First-principles data

formula & space group & case & functional & remark & result \\
\hline
Al0.75Sc0.25N (wurtzite), Zn content 2.08% and Hf content 2.08% of cation sites & - & 0 GPa, one Al34Sc12HfZnN48 quasirandom supercell, spatially uniform +P to −P switching through P6_3/mmc & DFT (PBEsol) & not checked against measurements & ferroelectric switching barrier 80.8 meV per formula unit; end-point energy difference of the switching path (final minus initial) at fixed dopant arrangement 5.7 meV per formula unit; half the switched polarization along c 114.3 μC/cm2 \\
ZrN & Fm-3m & free-standing 3.04 nm thick (111) film, 23 atomic layers, both faces Zr-terminated, in a competing spin state with moments of up to 0.25 μB that sum to 0 μB & PBEsol on rescaled r²SCAN geometries & functionals differ widely on its moments & energy per 23-atom cell relative to the spin state with moments of up to 0.08 μB summing to 0 μB 0.001 eV \\
pristine p(2×2)-reconstructed Ge(100) with buckled dimers & - & Al atom (in AlCl2; bonded to 2 Cl, and to 2 Ge of the surface) of the adsorbed product of the step AlCl3 → AlCl2* + Cl*, 0.78 nm⁻² coverage & r²SCAN ΔSCF on r²SCAN+rVV10 geometries & not checked against measurements; the product may have lower forms & Al 2p3/2 core-level shift with respect to Al bound to 3 Cl atoms in gaseous AlCl3 -4.29 eV; initial-state part of BE(Al 2p3/2) − BE(2p3/2 of Al bonded to 3 Cl in AlCl3 gas) -1.43 eV; screening contribution to the Al 2p3/2 binding energy shift with respect to Al bound to 3 Cl atoms in gaseous AlCl3 -2.86 eV \\
wurtzite zinc monoxide & - & V(Zn)-Ag(Zn) associate, spin state with total moment 0 μB for defect charge -1 and 1 μB for defect charge -2 & HISS + one-dimensional multiphonon theory with HSE06 coupling & a lower electronic state was found; other routes probably dominate; depends on where the coupling is taken; such values missed their lab check badly, and real capture can be far faster & direct multiphonon-emission cross section for valence-band hole capture at room temperature, q = -2 1.9e-15 cm² \\
NiAl & Pm-3m & Cr migration by the vacancy mechanism, on Ni's site, paired with a vacancy of Ni & RPBE on r²SCAN geometries & the same calculation in r2SCAN missed its lab check; an upper bound & activation energy for diffusion with a frozen-in vacancy concentration 2.39 eV \\
gaseous NbF5(py) & - & name: pentafluoro(pyridine)niobium & PBE0-D3(BJ)//ωB97X-D3(BJ) & not checked against measurements & vertical ionization energy 10.59 eV; first adiabatic ionization energy 10.18 eV; E(neutral) − E(anion) with both at the neutral equilibrium geometry 1.06 eV; electron affinity (adiabatic) 1.21 eV; first VDE of the corresponding monoanion 1.90 eV \\
a single S adatom on Rh(100) & - & - & r²SCAN+rVV10 & this method missed its lab check on barriers; the program warned about an electronic state & hopping barrier along the easiest diffusion direction 1.155 eV \\
alpha-quartz SiO2 & P3221 & Ge on Si's site next to interstitial Cu, charge +2, spin 1/2, about C1 symmetry, nucleus: O with 2 Si at 1.65 to 1.67 Å and 1 Cu at 2.24 Å, 2.24 Å from the atom with the most spin & hybrid DFT (HSE06) & - & isotropic part of the ¹⁷O hyperfine tensor -19.9 MHz; ¹⁷O dipolar hyperfine coupling T (A∥ = a_iso + 2T) -6.64 MHz; local spin population from Voronoi analysis 0.032 electrons; s-orbital spin population in the atom's PAW sphere 0.003 electrons; integrated p spin density inside the atomic PAW sphere 0.029 electrons \\
SiO2 glass with six Si atoms per OH group (represented by Si36O75H6) & - & reaction Si-O + CH3OH → Si-OCH3 + H-O of one molecule with one Si-O bond, one bond chosen as representative, 1.62 Å long, coordination 4 O at the attacked Si and 2 Si at the leaving O, angle at that O 128° & rev-vdW-DF2 on r²SCAN+rVV10 geometries & barely checked against measurements; the glass is a bond-switching model; probably about 0.2 eV too low, to judge by coupled cluster on molecules; the highest of 2 saddles; a higher saddle may lie on the way & relative TS energy ΔETS (w.r.t. the gas-phase reactant and guest-free glass) 1.61 eV; activation energy relative to the molecule's lowest-energy state next to the bond 1.56 eV \\
transition state of the gas-phase oxygen transfer Rh(hfac)(CO) + N2O → RhO(hfac)(CO) + N2 & - & singlet path; hfac: hexafluoroacetylacetonate & ωB97X-D3(BJ) & - & modulus of the imaginary frequency ω‡ 784 1/cm; internuclear distance R(Rh–N) of the additional bond between the two reactant fragments 2.97 Å; Mayer bond order for the additional inter-reactant Rh-N bond 0.15; sum of Hirshfeld atomic charges Σq over the fragment from reactant 1 -0.03 e \\
α-quartz germanium oxide & #152 & P(Ge)-Hf(Ge) associate, charge 0, spin 1/2, about C1 symmetry, nucleus: Ge with 4 O at 1.73 to 1.75 Å, 3.2 Å from the atom with the most spin & hybrid DFT (HSE06) & this charge is never the stable one; the isotropic part lacks core polarization & ⁷³Ge Fermi contact hyperfine interaction -32.2 MHz; ⁷³Ge axial hyperfine parameter b (defined by A∥ = a + 2b) -1.13 MHz \\
N in-diffusion at Si-terminated C54 TiSi2(111) & - & axes a < b < c, 1.5 N atoms/nm², from its most stable site up to 2.15 Å deep to that 2.15 to 4.3 Å deep & rev-vdW-DF2 & not checked against measurements; the clean surface is partly reconstructed; not the effective barrier, as the route passes a lower minimum that would trap the atom & energy of the saddle point relative to the starting site, without zero-point energy 1.30 eV \\
otherwise hydrogen-covered germanium (001)-(2×1) surface & - & reaction Ge2H6(g) → Ge2H5* + H* (dissociative adsorption; Ge2H5 goes to the Ge atom and H to the Sn atom) at the two atoms of one dimer (bare Ge and bare Sn), 2.56 nm² surface cell & HSE06-D3(BJ)//r²SCAN+rVV10 & not checked against measurements & adsorption energy before reaction (negative if bound) -0.75 eV; overall reaction energy, from the separated reactants to the product -1.67 eV \\
ZnO (P63mc) with Sc on 1.39% of the Zn sites (5.9×10²⁰ cm⁻³) & - & periodic array of neutral dopants, at the undoped r2SCAN lattice, no spin-orbit coupling & DFT (r2SCAN) & not checked against measurements & ΔEV on doping (host-core aligned) -0.022 eV; unfolded spectral weight of the valence band maximum 96 %; percentage contribution of scandium to the valence band maximum (VBM) 0.1 %; doping-induced conduction band edge shift (aligned at the host cores) 0.007 eV; retained spectral weight at the conduction band minimum (CBM) 99 %; Sc character at the bottom of the conduction band 0.6 % \\
clean monoclinic HfO2(001) surface & - & C atom (in C4F4; bonded to F and C, and to O of the surface) of reacted hexafluorobutadiene (split into C4F4 (on Hf and O) and 2 × F (on Hf)), 0.95 nm⁻² coverage & PBEsol ΔSCF on r²SCAN+rVV10 geometries & its lab check passed, but had no case like this; the surface is metastable, as it has a lower form; other products may be lower; less sure, as electrons probably drifted into a level that the hole pulls down & BE(C 1s) relative to E_vac of the surface prior to adsorption (single-line experimental calibration) 295.43 eV \\
SiICH3(ads) → SiCH3(ads) + I(ads) on the Mo(110) surface & - & - & harmonic transition-state theory on RPBE//rev-vdW-DF2 & no saddle, as the path falls straight to the products; a reactant or product has no intact minimum & log10 kb (s⁻¹ per site, unit coverages) at 300 °C -8.8 \\
the reaction Al(CH3)2Cl* + Ti(CH3)Cl3* → Al(CH3)2Cl2* + Ti(CH3)Cl2* on Al-terminated Al3Ti(110) & - & - & r²SCAN+rVV10//rev-vdW-DF2 & the same calculation in rev-vdW-DF2 missed its lab check; an adsorbate has partly split; may include the slab's own magnetism; further bonds break past the saddle & ETS − EIS, with the reactants adsorbed separately as the initial state 0.68 eV \\
Ru(0001) with one fcc-bound H atom per top-layer Ru atom & - & N atom (in C16H40N4Ta, which has no bond to the surface; bonded to H, 2 C and Ta) of reacted Ta(NtBu)(NEt2)3 (turned into C16H40N4Ta (with H from the slab, with no bond to the surface)), 0.63 nm⁻² coverage & r²SCAN+rVV10 & other products may be lower & N-H bond distance 1.04 Å; N-C bond distance 1.50 Å; N-Ta bond distance 2.22 Å; height h above the top non-H atom of the adsorbate-free slab 3.7 Å \\
4H-SiC (P63mc) with Se on 1.56% of the C sites (7.6×10²⁰ cm⁻³) & - & periodic array of neutral dopants, site beside 4 Si (hexagonal), at the undoped r2SCAN lattice, lowest competing form, site symmetry 3m & DFT (r2SCAN) & not checked against measurements & energy relative to the preferred form with site symmetry m 0.21 eV; average first-shell distance around selenium 2.272 Å; distance from Se to its closest neighboring atom 2.253 Å; length of the longest bond between selenium and its nearest neighbours 2.278 Å; off-centre displacement of selenium 0.04 Å \\
Ge silicate Ge-O scission by H2O2(aq) (cluster model GeF3-OSi(OH)3, no O-O scission) & - & 3 additional explicit water molecules, 1 M etchant, associative mechanism & r²SCAN-D4/SMD//B3LYP-D4 & this method missed its lab check; counts from a minimum that may not be reached & effective activation Gibbs energy at 25 °C (maximum rise above the lowest preceding minimum, reactants and off-path minima included) 40.9 kJ/mol; log10 of the reaction rate per bond in 1/s from the Eyring equation at 25 °C with 1 M etchant 5.6 \\
amorphous In-Ga-Zn oxide (In:Ga:Zn = 2:1:1) & - & Ga atom (neighbours O at 1.80, 1.90 and 1.98 Å; nearest metal In at 2.99 Å; 1.69 Å from the defect) with the most spin in its sphere at an O vacancy with one H 3.4 Å away (charge 0; as H on metal; the missing O was bonded to 3 In and 1 Zn; the metals nearest to the vacant site are Ga at 1.7 Å, In at 1.8 Å, In at 2.3 Å, Zn at 2.9 Å and In at 3.6 Å) & LAK on r²SCAN geometries & a learned potential made the glass; this form is never the stable one in HSE06 & s-orbital spin population in the atom's PAW sphere 0.126 electrons; p component of the local spin magnetization in the PAW sphere 0.108 electrons; d component of the site-projected spin magnetisation (PAW sphere) 0.001 electrons \\
amorphous oxide of In and Ga in the atomic ratio 1:2 & - & Ga atom (neighbours O at 1.84, 1.86, 1.86 and 1.89 Å; nearest metal Ga at 3.22 Å; 2.24 Å from the defect) at interstitial H (charge +1; as a hydroxyl; nearest metals Ga at 2.2 Å, Ga at 2.4 Å, Ga at 2.5 Å, In at 2.9 Å and Ga at 3.3 Å) & HSE06 on r²SCAN geometries & such values missed their lab check; a learned potential made the glass & ⁷¹Ga quadrupolar coupling constant C_Q 17.6 MHz; ηQ 0.23 \\
Br2 + Al(OH)2(NH2)(H2O) → NH2Br + AlBr(OH)2(H2O) (in water) & - & 1 M in pure H2O, no dissociation, no explicit solvent waters & PBE0-D3(BJ)/SMD//B3LYP-D4 & checked against only a few measurements & ΔG at 25 °C 35.2 kJ/mol \\
amorphous InGaZnO4 of low density (5.24 g/cm³) & - & hydroxyl's H at interstitial H (charge -1; with two electrons trapped on metals) & DFT (r2SCAN) & such values missed their lab check, which had only other elements; a learned potential made the glass; some sites may ionize in a larger cell; some sites aren't minima in HSE06; most sites include a lasting rearrangement of the glass; most sites are probably less stable than at charge +1 & magnitude of the ²H NQCC C_Q, 34-site average 0.266 MHz; min abs(C_Q) for ²H over 34 sites 0.168 MHz; upper end of the range of ²H C_Q magnitudes at 34 sites 0.317 MHz; ²H C_Q magnitude std. dev. (1σ, 34 sites) 0.041 MHz \\
O vacancy with 2 N in place of 2 O beside it near the interface of amorphous HfO2 on amorphous In2O3 & - & depth in a-HfO2 = 5.4 Å, relative to interface 1 & TASK & one site in one model; one charge is only metastable; involves a charge at which two N have bonded as N2 or its anion; the defect moves or rebonds away from this site; includes a wider rearrangement of the stack; an unsure charge correction; the same calculation in HSE06 missed its lab check & Fermi level above the amorphous In2O3 VBM at which charge states +6 and +5 have equal formation energy 2.17 eV \\
zircon-type hafnium(IV) silicate & - & V(Hf)-Si(Hf) associate, charge -1, spin 1/2, about C1 symmetry, nucleus: O with 1 Si at 1.63 Å and 2 Hf at 2.11 to 2.32 Å, 2.78 Å from the atom with the most spin & hybrid DFT (HSE06) & - & isotropic part of the ¹⁷O hyperfine tensor -5.21 MHz; ¹⁷O dipolar hyperfine coupling T (A∥ = a_iso + 2T) -4.87 MHz; ¹⁷O quadrupole coupling constant 2.98 MHz; quadrupolar asymmetry parameter ηQ 0.88; local spin population from Voronoi analysis 0.025 electrons; s-orbital spin population in the atom's PAW sphere 0.001 electrons \\
short-circuited TiN(111)/wz-Al0.67Sc0.33N(0001)/TiN(111) heterostructure with each electrode terminated by its Ti plane & - & 8 cation planes thick, ordered alloy with zigzag chains of the minority cation, rock-salt TiN strained to the film, abrupt single-domain model, W replacing the metal in the electrode's first plane at the top interface, P pointing away from the top interface & r²SCAN+rVV10 & not checked against measurements; the electrode is strained by up to 5.6%; an electrode reconstructed & normal component of the zero-field polarization for the geometry of the film's central layers, measured from the centrosymmetric layered hexagonal structure 112.1 μC/cm2; electric displacement field (D) at the film midplane 114.9 μC/cm2; out-of-plane strain ε33 at the film's midplane (reference: bulk at the same in-plane lattice) 0.8 % \\
elemental silicon & #194 & hexagonal-diamond structure, in shear on (0001) along [1-100], other stresses relaxed & HSE06 on r²SCAN geometries & on a coarse k-mesh that may miss the band edges & energy gap Eg at the strain of maximum r2SCAN stress 0.00 eV \\
reaction Ir(CH2CHCHCH2)(Cp)* → Ir(CH2CHCHCH2)* + (Cp)* on Ir(111) precovered with 1.9 (Cp) per nm² & - & surface cell area 1.61 nm² & RPBE//rev-vdW-DF2 & the layer has a lower arrangement that the search missed; any barrier to entering the layer is left out; DFT didn't follow the whole path & TS energy vs. gas-phase reactant 2.19 eV \\
OH-terminated β-Ga2O3(010) with 5.8 terminal OH/nm² plus 5.8 bridging OH/nm² & - & reaction OH* + NH3 → NH2* + H2O (surface group's replacement), 1.37 nm² surface cell & r²SCAN+rVV10 & - & ZPE contribution to the surface reaction barrier Ea, referenced to the adsorbed reactant -0.15 eV; ZPE(TS) − ZPE(separated reactants) -0.01 eV; zero-point vibrational energy (ZPVE) correction to the adsorption energy of the reactant before it reacts 0.14 eV; change in the reaction energy on including ZPE, for separated reactants going to separated products -0.02 eV \\
adsorbed atomic Cl on Si-terminated, (112)-oriented tetragonal MoSi2 predosed with Br to a coverage of 6.5 × 10¹⁴ atoms/cm² & - & surface cell area 1.24 nm² & rev-vdW-DF2 & this method missed its lab check on clean surfaces; the surface itself rearranges; the layer has a lower arrangement that the search missed & energy of adsorption (negative = exothermic) -3.17 eV; E_ads − E_ads(clean surface), positive if weaker 0.61 eV \\
amorphous oxide of In and Zn in the atomic ratio 1:5 & - & O atom (neighbours Zn at 2.00 Å (which has 4 O), Zn at 2.11 Å (4 O), In at 2.15 Å (6 O), In at 2.21 Å (5 O)), pristine, quenched model 5, 1 eV broadening, energies calibrated against the measured ZnO peak & LAK with a full core hole on r²SCAN geometries & such values missed their lab check; a learned potential made the glass & O K-edge absorption onset at a cross section of 0.25 Mb 531.41 eV; centre of gravity of the oxygen K-edge X-ray absorption spectrum over 528–548 eV 538.14 eV; O K-edge XAS peak position (1st of 2 peaks) 533.5 eV; O K-edge photoabsorption peak location (no. 2 of 2) 537.9 eV \\